First-principles data

europium orthosilicate (P2₁/m, #11) was studied in DFT (PBE), where its density equals 6.15 g cm⁻³, its crystal binding energy relative to isolated atoms equals 5.89 eV/atom and its DOS at the Fermi level equals 0.13 per eV per atom. When Eu2SiO4 (monoclinic, P21/c) is measured, the density is 6.67 g/cm³ (single crystal, 293 K).